{"compound": "TiCu3", "space_group": "Fm-3m", "method": "r2SCAN+rVV10", "net magnetic moment μ [μ_B/atom]": 0.0}